DFT results

Within r2SCAN, beryllium oxide (P63mc) (wurtzite, uniaxial tension along [2-1-10], all other stress components relaxed) (remark: past the first instability in r2SCAN) is found to have a distance between the Be-O neighbours that the load stretches most (at 22.5% tensile strain) of 1.845 Å, a distance between the Be-O neighbours that the load stretches most (at 25% tensile strain) of 1.871 Å, a distance between the Be-O neighbours that the load stretches most (at 27.5% tensile strain) of 1.896 Å, a distance between the Be-O neighbours that the load stretches most (at 30% tensile strain) of 1.921 Å and a distance between the Be-O neighbours that the load stretches most (at 32.5% tensile strain) of 1.946 Å.